Ga3AlBP5 (space group R3m) by HSE06 hybrid DFT -> frequency of the lowest Γ-point optical mode (negative values denote imaginary frequencies) 65.07 cm⁻¹